Computed values

## Si(100) (2×1) dimer surface, one OH and one H per dimer, OH on the same-side atom of successive dimers, reaction O-H* + O-Si(SiCl3)Cl2* → (O)2Si(SiCl3)Cl* + HCl (later ligand exchange; following O-H* + Si2Cl6 → O-Si(SiCl3)Cl2* + HCl; the grafted Si is bonded to one O of the surface; SiCl3 = trichlorosilyl), A = 1.18 nm² per surface cell
transition-state theory on r²SCAN+rVV10 results
remark: this method missed its lab check on barriers; may be largely strain
base-10 logarithm of the barrier-crossing rate constant in s⁻¹ at 100 °C: -3.1
base-10 logarithm of the barrier-crossing rate constant in s⁻¹ at 200 °C: -0.1
base-10 logarithm of the barrier-crossing rate constant in s⁻¹ at 300 °C: 1.9
base-10 logarithm of the barrier-crossing rate constant in s⁻¹ at 400 °C: 3.3

## alpha-cristobalite SiO2 (101) surface, single silanol coverage 4.9 /nm², reaction O-SiH3* + H2O → O-SiH2(OH)* + H2 (co-reactant's ligand exchange; following O-H* + SiH3(NiPr2) → O-SiH3* + HNiPr2; the grafted Si is bonded to one O of the surface), A = 1.63 nm² per surface cell
transition-state theory on ωB97M-V//r²SCAN+rVV10 with a CCSD(T) cluster correction results
remark: r2SCAN+rVV10 missed its lab check on barriers
base-10 logarithm of the rate constant (s⁻¹) at 300 °C, with the adsorbed state as the initial state: -1.9
base-10 logarithm of the rate constant (s⁻¹) at 400 °C, with the adsorbed state as the initial state: -0.1

## otherwise clean 1 ML Ge/Si(001)-(2×1), reaction H* + H* → H2(g) (recombinative desorption) at the two atoms of one dimer (Ge-H and Ge-H), A = 2.36 nm² per surface cell
transition-state theory on rev-vdW-DF2//r²SCAN+rVV10 results
remark: r2SCAN+rVV10 missed its lab check on barriers; a higher saddle may lie on the way; other bonds change too; the surface rearranged as it relaxed
base-10 logarithm of the barrier-crossing rate constant in s⁻¹ at 400 °C: 0.8
base-10 logarithm of the barrier-crossing rate constant in s⁻¹ at 600 °C: 3.8
base-10 logarithm of the barrier-crossing rate constant in s⁻¹ at 800 °C: 5.7
base-10 logarithm of the barrier-crossing rate constant in s⁻¹ at 1000 °C: 6.9